Calculated properties

Crystal; Case; Theory; Remark; Bulk-to-segregation-site energy difference for the solute, substitutional in bulk WSi₂ as reference (negative = exothermic segregation) [eV]
substitutional B on the Si sublattice at the (211) twin boundary in C11b WSi₂; segregation site: most open Si, boundary area per solute atom = 0.85 nm²; DFT (r2SCAN); not checked against measurements; -0.21